r2SCAN run on ZrN (space group Fm-3m), under a constant hydrostatic pressure of 8 GPa, in tension along [100], other stresses relaxed, stress and strain counted from the hydrostatic state finished: true tensile stress (at 1% tensile strain) = 5.40 GPa, true tensile stress (at 2.5% tensile strain) = 12.6 GPa, true tensile stress (at 5% tensile strain) = 22.2 GPa, true tensile stress (at 7.5% tensile strain) = 29.2 GPa
RPBE ΔSCF on r2SCAN+rVV10 geometries run on TiN(111) with a complete NH monolayer at the would-be N positions, surface N atom (bonded to 3 Ti, and to Si of the adsorbate; 0.1 Å above the adsorbate-free surface's top heavy atom) beside the adsorbed product of the step N-H* + SiH2Cl2 → N-SiH2Cl* + HCl, adsorbed at an areal density of 1.08/nm² (remark: its lab check passed, but had no case like this; an idealized termination; the product may have lower forms) finished: core-level N 1s binding energy (from the Fermi level, calibrated to one measured line) = 396.55 eV, core-level N 1s binding-energy shift (relative to the substrate's own line) = -0.67 eV
r2SCAN ΔSCF on r2SCAN+rVV10 geometries run on beta-Ga2O3 (010) (clean surface), S atom (in SH; bonded to H, and to 2 Ga of the surface) of reacted H2S (split into SH (on Ga) and H (on O)), adsorbed at an areal density of 0.73/nm² (remark: its lab check passed, but had no case like this; the surface is metastable, as it has a lower form; other products may be lower) finished: core-level S 2p3/2 binding energy (from the vacuum level of the adsorbate-free surface, calibrated to one measured line) = 168.97 eV
HSE06 run on Si dangling bond (backed by two C and one N) with added SH near the interface of nitrided SiO2 on 4H-SiC(11-20), 0.7 Å on the 4H-SiC side of interface 2 (remark: one site in one model; one charge is only metastable; a lower structure may be missing; this method missed its lab check) finished: transition level above valence band of 4H-SiC (+1/0) = -0.26 eV
r2SCAN+rVV10 run on clean monoclinic HfO2(-111) surface, band of the C-H stretch of CH3 bonded to N (the higher in wavenumber of 2 such; one mode per cell) at the reacting site after the step SiMe2(NMe2)2 → SiMe2(NMe2)* + NMe2*, cell area 1.3 nm² (remark: the product may have lower forms) finished: mean length of the stretching bonds = 1.088 Å, Cartesian force constant between the bond's two atoms (along the bond) = 31.0 eV/Å²
r2SCAN+rVV10//rev-vdW-DF2 run on reaction MoOCl4(g) + 4/7 (CH3)2NNH2(g) → Mo(s) + 4/7 HCN(g) + 4/7 CO(g) + 2/7 N2(g) + 3/14 O2(g) + 4 HCl(g) (remark: this method missed its lab check, putting depositions too far uphill) finished: electronic reaction energy = 3.98 eV, reaction free energy with each gas at 1 bar (200 °C) = 0.75 eV, reaction free energy with each gas at 1 bar (300 °C) = 0.18 eV, reaction free energy with each gas at 1 bar (400 °C) = -0.40 eV
r2SCAN+rVV10 run on zirconium-doped rocksalt ZnO, dopant site fraction 2.08%, compensating cation-vacancy site fraction 2.08%, zero pressure, one Zn46ZrO48 SQS finished: mean Bader charge of Zn = 1.34 e, mean Bader charge of Zr = 2.63 e, mean Bader charge of O = -1.33 e
PBEsol on HSE06 geometries run on 4H-CSi, pair made of vanadium substituting for silicon and beryllium substituting for silicon, 4H polytype, charge -2, spin 1/2, on the hexagonal site of Si and the quasi-cubic site of Si, about Cs symmetry, nucleus: Si with 4 C at 1.85 to 1.89 Å, 3.15 Å from the atom with the most spin, mean of 2 alike finished: net spin on the atom (in its Voronoi cell) = 0.008 electrons
ωB97M-V//ωB97X-D3(BJ) run on gas-phase addition of H2S to WOCl4 to form W(OH)(SH)Cl4 finished: Eckart tunneling factor at the highest transition state (100 °C) = 3.4, Eckart tunneling factor at the highest transition state (200 °C) = 2.1, Eckart tunneling factor at the highest transition state (300 °C) = 1.6, Eckart tunneling factor at the highest transition state (400 °C) = 1.4
LAK on r2SCAN geometries run on amorphous In-Ga-Zn oxide (In:Ga:Zn = 3:2:1), O atom (bonded to 2 In and 1 Ga; 2.69 Å from the defect) at an O vacancy holding one H (charge +1; as H on metal; the missing O was bonded to 3 In; nearest metals In at 2.0 Å, In at 2.5 Å, In at 3.2 Å, In at 3.3 Å and Ga at 3.5 Å) (remark: such values missed their lab check; a learned potential made the glass) finished: quadrupole coupling C_Q of ¹⁷O = 4.52 MHz
r2SCAN ΔSCF run on α-Al2O3, magnesium–lanthanum complex (MgAl–LaAl), charge -1, atom: Al with 6 O at 1.79 to 1.99 Å, 2.8 Å from the defect (remark: such values missed their lab check, which had only other elements) finished: core-level Al 2p binding-energy shift (relative to the perfect crystal) = -0.60 eV, initial-state part of the Al 2p shift (relative to the perfect crystal) = -0.60 eV, final-state (screening) part of the Al 2p shift (relative to the perfect crystal) = 0.00 eV
r2SCAN+rVV10 run on Li-substituted polar orthorhombic HfO2 with Li on 6.25% of cation sites and 4.69% of the O sites vacant to compensate it, stress-free, one Hf30Li2O61 SQS, most favourable unconstrained ferroelectric reversal path identified in a cell of 32 f.u. (remark: not checked against measurements) finished: switching barrier = 15.2 meV per formula unit